Calculated properties

[PBE0] Li2BeOF2 [Cmc21]: net magnetic moment = 0.00 μB/atom
[r2SCAN] Sc2CoAl4Si2 [I4/mmm]: net magnetic moment = 0.00 μB/atom
[r2SCAN+U] tetragonal Cs2CuFeO4 [I-4]: net magnetic moment = 0.38 μB/atom
[r2SCAN+rVV10] CsMnIO6 [P312]: net magnetic moment = 0.00 μB/atom
[PBE] rhombohedral CsBrCl2 [R-3m]: net magnetic moment = 0.00 μB/atom
[r2SCAN] orthorhombic LaPtSn [Cmc21]: net magnetic moment = 0.00 μB/atom
[r2SCAN] Ba7Mn16P16 [C2/m]: net magnetic moment = 0.00 μB/atom
[r2SCAN+rVV10] spinel ZnRh2O4: net magnetic moment = 0.00 μB/atom
[r2SCAN] Fe2CoP [I-4]: net magnetic moment = 1.50 μB/atom
[HSE06] NaLi2YSb2 [P-3m1]: net magnetic moment = 0.00 μB/atom
[r2SCAN] orthorhombic Li2Co3Mn5Se10 [C222]: net magnetic moment = 0.70 μB/atom
[r2SCAN+rVV10] orthorhombic Rb2SrMgP2 [Ibam]: net magnetic moment = 0.00 μB/atom
[r2SCAN+U] triclinic KFe5O6 [P1]: net magnetic moment = 0.00 μB/atom
[r2SCAN] rhombohedral AlCrN2 [R-3m]: net magnetic moment = 0.00 μB/atom
[r2SCAN] tetragonal CaPt3Ge [P4mm]: net magnetic moment = 0.00 μB/atom
[r2SCAN] monoclinic HfSiP2N6 [C2/c]: net magnetic moment = 0.00 μB/atom
[r2SCAN] rhombohedral K2LiNi3O8 [R-3m]: net magnetic moment = 0.07 μB/atom
[r2SCAN+rVV10] orthorhombic Cu2HgC4N4 [Pmmm]: net magnetic moment = 0.00 μB/atom
[r2SCAN] monoclinic BaZrB2O6 [P21]: net magnetic moment = 0.00 μB/atom
[r2SCAN+U] cubic K2MnO4 [Fd-3m]: net magnetic moment = 0.14 μB/atom
[HSEsol] RbHgAs [P63/mmc]: net magnetic moment = 0.00 μB/atom
[PBE] orthorhombic Rb2Au3Tl [Pmma]: net magnetic moment = 0.00 μB/atom
[r2SCAN] hP16-WB3 [P63/mmc]: net magnetic moment = 0.00 μB/atom
[r2SCAN] Fr2InBr5 [P4/mmm]: net magnetic moment = 0.00 μB/atom